Calculated properties

gas-phase dissociation AlMe(NMe2)⁻ → AlMe + NMe2⁻ by ωB97M-V//ωB97X-D3(BJ) (remark: not checked against measurements) -> E_diss at 0 K 2.82 eV
gaseous Ru(allyl)(CO), name: (allyl)(carbonyl)ruthenium by CCSD(T)//ωB97X-D3(BJ) (remark: not checked against measurements) -> vertical ionization energy 7.64 eV, adiabatic ionisation energy 6.92 eV, EA_vert 0.93 eV
N + W system (two neutral atoms in free space), lowest electronic state found, spin-unrestricted by scalar-relativistic Hartree-Fock (remark: unlike r2SCAN's) -> net unpaired electron count at an internuclear distance of 0.8 Å 3
Si0.5Ge0.5(100) fully covered by OH–Si–Ge–H dimers, with the adsorbates on alternating sides of the row, etch step (*Ge)(*GeH)(*Si)Si(OH) + H2O(g) + H2O(g) → (*GeH)(*Si)Si(OH)2 + *GeH + H2O(g) (H2O breaking the Si-Ge back bond, with a second H2O as the proton's relay), at the Si that starts bonded to O at 1.66, Si at 2.36, Ge at 2.39 and Ge at 2.47 Å, whose 2.39 Å bond breaks, 1.22 nm² cell by transition-state theory on rev-vdW-DF2//r2SCAN+rVV10 (remark: r2SCAN+rVV10 missed its lab check on barriers; a higher saddle may lie on the way; a lower path may exist; one random arrangement of the alloy) -> log10(k/s⁻¹) for barrier crossing from the adsorbed state at 25 °C -14.7, log10(k/s⁻¹) for barrier crossing from the adsorbed state at 250 °C -3.7, log10(k/s⁻¹) for barrier crossing from the adsorbed state at 600 °C 2.1
wurtzite ZnO [P63mc, No. 186], N substitutional on O next to a N substitutional on O, charge +1, spin 1/2, about C1 symmetry, nucleus: Zn with 3 O at 1.95 to 2.00 Å and 1 Zn at 2.57 Å, 5.25 Å from the atom with the most spin by DD-PBE0 on HSE06 geometries (remark: this charge is never the stable one) -> zinc-67 nuclear quadrupole coupling constant (NQCC) 12.7 MHz, Voronoi atomic spin population ρ 0.021 electrons
clean W(110), (tert-butylimido)tris(dimethylamido)tantalum adsorbed on a full inhibitor layer of butanethiol (bound by BuSH → C4H9* + S* + ½ H2; 2.7 per nm²), less one molecule per cell,, 1.48 nm² cell, gas at 10 Pa by transition-state theory on rev-vdW-DF2//r2SCAN+rVV10 (remark: not checked against measurements; the inhibitors move aside, over an unknown barrier; with estimated vibrations) -> log10 θ_eq of the intact molecule at 250 °C, neglecting reactions -11.8
elementary step CH3NH* + * → CH3N* + H* on tetragonal WSi2(112) with Si termination by harmonic transition-state theory on optB88-vdW//rev-vdW-DF2 (remark: the same calculation in rev-vdW-DF2 missed its lab check on barriers; the surface itself rearranges) -> log10 of the forward rate coefficient in s⁻¹ at 200 °C -4.0, log10 of the forward rate coefficient in s⁻¹ at 300 °C -1.3, log10 of the forward rate coefficient in s⁻¹ at 400 °C 0.7, log10 of the reverse reaction rate per site in s⁻¹ at unit coverages and 300 °C -2.0
amorphous multicomponent oxide with In, Ga and Zn cations in a mole ratio of 4:2:3, O atom (bonded to 2 Ga and 1 Zn at 1.83 to 1.96 Å), defect-free, quenched sample 2 by r2SCAN (remark: such values missed their lab check; a learned potential made the glass) -> ¹⁷O C_Q 5.68 MHz, asymmetry parameter of the nuclear quadrupole interaction 0.81
CH3C(N)NCHO(a) → CH3C(N)NCO(a) + H(a) on the Cu(111) facet by optB88-vdW//rev-vdW-DF2 (remark: the same calculation in rev-vdW-DF2 missed its lab check) -> E_TS − E_IS, with the adsorbed reactant as initial state 1.14 eV
amorphous Si3N4 surface with 4.3 NH2 and 4.3 NH groups per nm², surface N atom (bonded to 2 H and Si, and to B of the adsorbate; 0.9 Å below the adsorbate-free surface's top heavy atom) beside reacted B2H6 (rearranged), coverage 0.86 per nm² by PBEsol ΔSCF on r2SCAN+rVV10 geometries (remark: its lab check passed, but had no case like this; one small patch, and a learned potential made the glass; the surface is metastable, as it has a lower form; other products may be lower) -> nitrogen 1s ionisation energy referred to the adsorbate-free surface's vacuum level after calibration against a single measured line 403.98 eV, N 1s binding energy shift relative to the substrate peak 2.81 eV
a free-standing (100) film of 6 cation layers cut from polar orthorhombic (Pca21) HfO2, polar axis c, 2×1 cell, bare by r2SCAN+rVV10 (remark: this method missed its lab check) -> interlayer relaxation between cation layers 1 and 2 relative to the bulk (numbered from the surface, averaged over both faces) 1.4 %, interlayer relaxation between cation layers 2 and 3 relative to the bulk (numbered from the surface, averaged over both faces) 1.0 %, interlayer relaxation between cation layers 3 and 4 relative to the bulk (numbered from the surface, averaged over both faces) 0.6 %
aqueous cleavage of the Si-Si bond of SiH2(OH)-SiH2PH2 (a cluster model of phosphorus-doped silicon) by water, 3 further explicit waters, in pure water, direct path with no adduct by B3LYP-D4/C-PCM (remark: this method missed its lab check) -> free energy difference at 25 °C between the two points that fix the ωB97M-V barrier (upper minus lower) 114.9 kJ/mol
CoSi2 [Fm-3m, No. 225], unsupported 0.71-nm-thick nanosheet with (100) faces, made, 5 atomic layers, both faces Si-terminated, with 7.1 O atoms/nm² adsorbed in an ordered layer on the top face, 300 K, current along [001] by PBEsol on rescaled r2SCAN geometries (remark: not checked against measurements) -> G_ball/W 5.89 G₀/nm, ballistic conductance per unit cross-sectional area 0.645 ×10¹⁵ S/m², conductance per unit cross section relative to bulk in the ballistic limit 0.800, CRTA conductivity divided by the bulk value at identical τ 0.472, ballistic conductance ratio G/G_clean (same crystallographic direction) 0.789
the gas-phase reaction W(NtBu)2(OiPr)2 → W(NtBu)2(OiPr) + OiPr by a collision-limit estimate on r2SCAN-D4//PBE0-D3(BJ) (remark: not checked against measurements) -> log10 of an upper bound on the high-pressure rate constant in s⁻¹ at 200 °C -25.1, log10 of an upper bound on the high-pressure rate constant in s⁻¹ at 300 °C -17.0, log10 of an upper bound on the high-pressure rate constant in s⁻¹ at 400 °C -11.3
cyclo-[CH2CH2CH2CHCH] on Al-terminated Al3Ta(110) by rev-vdW-DF2 -> ΔE_ZPE upon adsorption -0.01 eV, adsorbate net charge from Bader charge analysis -1.32 e, adsorption-induced work function change at a coverage of one adsorbate per 1.4 nm² 0.22 eV, highest harmonic vibrational frequency of the adsorbate 2976 cm-1
initially bare Al(100), after adsorbing 18.9 F per nm², reaction HF(g) → F(surface) + 1/2 H2(g), 1.27 nm² cell by RPBE//r2SCAN+rVV10 (remark: r2SCAN+rVV10 missed its lab check; a rebuilt layer, which a real surface needn't reach) -> avg. reaction energy, zero to current coverage -1.57 eV
gaseous AlHCl2⁺, doublet, cation of: dichlorohydridoaluminium by ωB97X-D3(BJ) -> harmonic wave number ν̃ of vibration 1 of 6 in order of increasing energy 149 cm-1, harmonic wave number ν̃ of vibration 2 of 6 in order of increasing energy 162 cm-1, harmonic wave number ν̃ of vibration 3 of 6 in order of increasing energy 191 cm-1, harmonic wave number ν̃ of vibration 4 of 6 in order of increasing energy 436 cm-1, harmonic wave number ν̃ of vibration 5 of 6 in order of increasing energy 792 cm-1, harmonic wave number ν̃ of vibration 6 of 6 in order of increasing energy 918 cm-1
a-InGaZnO4 (low density, 5.24 g/cc), Ga atom (bonded to 4 O; 2.59 Å from the defect) at an O vacancy (charge +2; the missing O was bonded to 2 Ga and 1 Zn; nearest metals Ga at 2.2 Å, Zn at 2.3 Å, Ga at 2.6 Å, Zn at 3.0 Å and Ga at 3.3 Å) by r2SCAN (remark: not checked against measurements; a learned potential made the glass; the structure isn't a minimum in HSE06; includes a lasting rearrangement of the glass; without the cell's charged background, about 0.2 eV higher per unit of positive charge; with the core hole its sign may differ) -> initial-state chemical shift of the Ga 1s binding energy from its mean in the defect-free film 0.70 eV, initial-state ΔBE(Ga 1s) vs. the same atom without the defect 0.21 eV
(0001) surface of graphite, one impact of a neutral 14 eV Ar atom, incident at 60° from the normal, on a line that passes 1.80 Å from C at the top and 0.95 Å from C at the top, slab at 0 K, depths below the host's highest atom, negative above it by r2SCAN molecular dynamics (remark: one trajectory, not a mean) -> projectile KE after 1.3 fs 14.03 eV, projectile KE after 9.2 fs 14.00 eV, projectile KE after 17.1 fs 13.83 eV, projectile KE after 25.1 fs 13.29 eV, projectile KE after 33.4 fs 12.29 eV, projectile KE after 42 fs 11.08 eV
Si-terminated hexagonal MoSi2(10-11) with adsorbed Mo(C6H6) by rev-vdW-DF2 -> adsorbate net charge from Bader charge analysis 0.36 e, adsorption-induced work function change at a coverage of one adsorbate per 1.07 nm² -0.94 eV, highest harmonic vibrational frequency of the adsorbate 3116 cm-1
the first intermediate in the aqueous cleavage of the Si-Si bond of Si(SiH3)2(OH)-SiH3 (a cluster model of silicon) by NH2O⁻, 3 further explicit waters, etchant at 1 mol/L, associative path; at this point: adduct by ωB97M-V/SMD//B3LYP-D4 -> Si(central)–Si(leaving) Wiberg index 0.93, net atomic charge of the silicon centre from intrinsic atomic orbitals 0.72 e, IAO partial charge of the leaving silicon atom 0.30 e
Sr/Mo co-substituted ZrO2 (monoclinic, P21/c) with cation fractions of 3.12% and 3.12%, respectively, stress-free, one quasi-random Zr30SrMoO64 cell by PBEsol -> orientationally averaged static dielectric constant, clamped cell 21.8, lowest eigenvalue of the clamped static dielectric tensor 17.6, intermediate principal static dielectric constant (strain-clamped) 22.9, largest principal static dielectric constant at fixed strain 24.9
monoclinic (P21/c) HfO2 with Gd on 6.25% of the cation sites and compensating vacancies on 1.56% of the O sites, clamped to the polar phase's (001) plane at -1% biaxial strain, in its own lowest orientation, one quasi-random Hf30Gd2O63 cell by r2SCAN+rVV10 (remark: not checked against measurements) -> shortest cell edge in the pseudocubic setting 4.986 Å, second-longest pseudocubic lattice parameter 5.198 Å, maximum pseudocubic lattice parameter 5.326 Å
GaN [P63mc], B on Ga's site at the perfect basal screw dislocation, Burgers vector 1/3⟨11-20⟩, line along ⟨11-20⟩, core structure: shuffle set, in the middle of a six-membered ring, one defect per 12.7 Å of line by HSE06 on r2SCAN geometries (remark: not checked against measurements) -> ground-state charge of the core-segregated defect with E_F at the middle of the band gap 0.00 e, thermodynamically stable defect charge state in bulk, midgap Fermi level 0.00 e, ε(+1/0) − E_VBM,bulk at the core 1.14 eV
tmm adsorbed on Mo/N-terminated β-Mo2N(001), tmm: trimethylenemethane by optB88-vdW//rev-vdW-DF2 (remark: the same calculation in rev-vdW-DF2 missed its lab check; the program warned about an electronic state) -> E_f (vs. CH4(g), H2(g)) 1.85 eV
single Co adatom on Ag(1 ML, pseudomorphic)/Pt(111) by transition-state theory on RPBE with PBEsol's prefactor (remark: not checked against measurements; the added element's arrangement is assumed; only a scale, as the barrier is under 3 kT) -> hop frequency per pathway in the easiest direction at 25 °C 5.4e+11 s⁻¹, hop frequency per pathway in the easiest direction at 100 °C 7.2e+11 s⁻¹, hop frequency per pathway in the easiest direction at 250 °C 1e+12 s⁻¹, hop frequency per pathway in the easiest direction at 400 °C 1.2e+12 s⁻¹
amorphous SiO2 with 4.1×10¹⁴ OH/cm², reaction [C6H4N3]* + Ru(EtCp)2 → EtCp* + [C6H4N3]Ru(EtCp) (Ru(EtCp)2 = bis(ethylcyclopentadienyl)ruthenium) at a full inhibitor layer of benzotriazole (bound by benzotriazole + OH* → C6H4N3* + H2O; 2.1 per nm²), 1.45 nm² cell by r2SCAN+rVV10 (remark: not checked against measurements; one patch of a glass that a learned potential made; the slab has a lower form) -> overall reaction energy, separated reactants to separated products 2.85 eV
gas-phase abstraction Ir(EtCp)(cod) + OH → Ir(cyclo[C(CH2CH2)CHCHCHCH])(cod) + H2O, cod: 1,5-cyclooctadiene by transition-state theory with Eckart tunneling on ωB97M-V//ωB97X-D3(BJ) (remark: not checked against measurements; overstated, as the saddle lies below the reactants) -> log₁₀[k_∞(100 °C)/(cm³ molec⁻¹ s⁻¹)] -12.1, log₁₀[k_∞(200 °C)/(cm³ molec⁻¹ s⁻¹)] -12.4, log₁₀[k_∞(300 °C)/(cm³ molec⁻¹ s⁻¹)] -12.6, log₁₀[k_∞(400 °C)/(cm³ molec⁻¹ s⁻¹)] -12.7
Al2Cu [I4/mcm, No. 140], C-H interstitial pair, θ phase structure, 96-site supercell by RPBE on rescaled r2SCAN geometries (remark: not checked against measurements) -> E_bind for the most energetically favourable geometry found (positive if bound) 0.076 eV
zincblende GaAs [F-43m, No. 216], H at an interstitial site next to a C substitutional on As, charge 0, C3v symmetry, local vibrational mode: the 3rd highest of 4, 2-fold degenerate by PBEsol at r2SCAN's lattice -> harmonic frequency calculated in the 64-atom host supercell with one k-point 550 cm-1
gas-phase reaction LaH3 + H2O → LaH2(OH) + H2 by ωB97M-V//PBE0-D3(BJ) (remark: not checked against measurements) -> enthalpy change of the reaction at 298 K -185.8 kJ/mol, reaction free energy at 298 K and 1 bar -183 kJ/mol, reaction free energy at 500 K and 1 bar -182 kJ/mol, reaction free energy at 700 K and 1 bar -182 kJ/mol
gaseous AlCl(NEtMe), name: chloro(ethylmethylamido)aluminium by binary-encounter-Bethe (BEB) theory on Hartree-Fock orbitals with an ωB97M-V threshold (remark: not checked against measurements) -> total ionisation cross section σ_ion for 8 eV electrons 0.0495 Å², total ionisation cross section σ_ion for 10 eV electrons 0.466 Å², total ionisation cross section σ_ion for 12 eV electrons 1.06 Å², total ionisation cross section σ_ion for 15 eV electrons 2.65 Å², total ionisation cross section σ_ion for 20 eV electrons 6.31 Å², total ionisation cross section σ_ion for 30 eV electrons 11.5 Å²